CrB-type niobium monoboride by r²SCAN → energy of formation -0.9 eV/atom
orthorhombic niobium(V) oxychloride (NbOCl3) [Ama2] by r²SCAN → energy of formation -1.9 eV/atom; vs experimental value: NbOCl3 (P42/mnm): formation enthalpy = -879.5 kJ/mol, or -1.823 eV/atom (298 K)
orthorhombic BiZn2O2(PO4) [Pnma] by r²SCAN → energy of formation -1.9 eV/atom
hexagonal YRh3B2 [P6/mmm] by r²SCAN → energy of formation -0.8 eV/atom
orthorhombic ordered Na0.5Li1.5PdH3 [Pmm2] by r²SCAN → energy of formation -0.4 eV/atom
Nb2AlB2 [P4/mbm] by r²SCAN → energy of formation -0.6 eV/atom
GaTeI [Pnnm] by optB86b-vdW → energy of formation -0.4 eV/atom
Na7(HPO4)2(PO4) [Pmn21] by PBEsol → energy of formation -2.1 eV/atom
hexagonal Sr3Ni7Si4 [P6_3/mmc] by r2SCAN+rVV10 → energy of formation -0.5 eV/atom
Tb2Pd6P [Fm-3m] by r²SCAN → energy of formation -0.9 eV/atom
hexagonal LiNiN [P-6m2] by PBEsol → energy of formation -0.1 eV/atom
SrInAl [Pnma] by r²SCAN → energy of formation -0.4 eV/atom
triclinic Li2SO4·H2O [P1] by r²SCAN → energy of formation -1.7 eV/atom; vs experimental value: Li2SO4(H2O) (P21): formation enthalpy = -1736 kJ/mol, or -1.799 eV/atom (298.15 K)
orthorhombic BaPbBr3Cl [Pmc2_1] by PBE0 → energy of formation -1.8 eV/atom
trigonal ordered KNa0.5Li0.5SO4 [P3] by r²SCAN → energy of formation -2.0 eV/atom
rhombohedral ditin trioxide (Sn2O3) [R-3] by r²SCAN → energy of formation -1.6 eV/atom
cubic Mn2RuRh [Fm-3m] by r²SCAN → energy of formation -0.3 eV/atom
cubic Al2WN4 [Fd-3m] by r²SCAN → energy of formation -1.0 eV/atom
SrAg4Cd2 [P42/mnm] by r²SCAN → energy of formation -0.2 eV/atom
cubic barium calcium tungsten oxide (Ba2CaWO6) [Fm-3m] by HSE06 → energy of formation -2.9 eV/atom
monoclinic BiCdO2Cl [P2_1/m] by r2SCAN+D4 → energy of formation -1.4 eV/atom
rhombohedral Mg2P2Se6 [R-3] by r2SCAN+rVV10 → energy of formation -0.7 eV/atom
trigonal Rh3Cd2Sn [P-3m1] by PBEsol → energy of formation -0.3 eV/atom
trigonal ordered CaMn2As1.5P0.5 [P-3m1] by r2SCAN+rVV10 → energy of formation -0.9 eV/atom